Simulation summary

Ba₃NbBi₃O (Pnma, no. 62) / r2SCANh / net magnetic moment μ: 0.00 μB/atom
Co₂Zr₂TaN₅ (P3̄m1, no. 164) / r2SCAN (remark: the magnetic order is undecided) / net magnetic moment μ: 0.40 μB/atom
Fe4VSe5 (P21/m) / r2SCAN+rVV10 (remark: the magnetic order is undecided) / net magnetic moment μ: 0.00 μB/atom
NbFeGe (Pnma, no. 62) / r2SCAN / net magnetic moment μ: 0.00 μB/atom
FePd₂Se₂ (Ibam, no. 72) / OFR2 / net magnetic moment μ: 0.00 μB/atom
VAu₅BeSb₃ (Cm, no. 8) / r2SCAN+rVV10 / net magnetic moment μ: 0.00 μB/atom
B2 PdAl / r2SCAN / net magnetic moment μ: 0.00 μB/atom
K₃TiMnFeAs₄ (Aem2, no. 39) / r2SCAN+rVV10 / net magnetic moment μ: 0.00 μB/atom
Ba₂La₂NiAs₄ (P2₁/c, no. 14) / r2SCAN (remark: the magnetic order is undecided) / net magnetic moment μ: 0.03 μB/atom
MgGaAt₅ (P1̄, no. 2) / r2SCAN+rVV10 / net magnetic moment μ: 0.00 μB/atom
Mg₅(BO₃)₃F (Pnma, no. 62) / r2SCAN / net magnetic moment μ: 0.00 μB/atom
BeSi₂Sb₂ (P1, no. 1) / r2SCAN+rVV10 / net magnetic moment μ: 0.00 μB/atom
LiCuIn2Te4 (I-4) / r2SCAN+rVV10 / net magnetic moment μ: 0.00 μB/atom
Mn₃GeC (I4/mcm, no. 140) / r2SCAN / net magnetic moment μ: 0.21 μB/atom
ErHfZnSi2 (P4/nmm) / r2SCAN (remark: 4f moments left out) / net magnetic moment μ: 0.00 μB/atom
Cu₂ZrO₄ (I4₁/a, no. 88) / r2SCAN+rVV10 / net magnetic moment μ: 0.00 μB/atom
La₂TiO₅ (C2/m, no. 12) / r2SCAN / net magnetic moment μ: 0.00 μB/atom
Bi₂FeMoO₇ (Cc, no. 9) / r2SCAN+rVV10 / net magnetic moment μ: 0.00 μB/atom
CrAu₇Bi (Amm2, no. 38) / r2SCAN / net magnetic moment μ: 0.00 μB/atom
Sr₂Fe₃O₆Te (I4/mmm, no. 139) / r2SCAN / net magnetic moment μ: 0.00 μB/atom
TiO₂ (titania) (P4₂/nnm, no. 134) / r2SCAN / net magnetic moment μ: 0.00 μB/atom
AlMo₂N₅ (P3̄, no. 147) / r2SCAN / net magnetic moment μ: 0.00 μB/atom
Pd₂InF₇ (P1̄, no. 2) / r2SCAN / net magnetic moment μ: 0.00 μB/atom
SnIrO₄ (Cmmm, no. 65) / r2SCAN+rVV10 / net magnetic moment μ: 0.00 μB/atom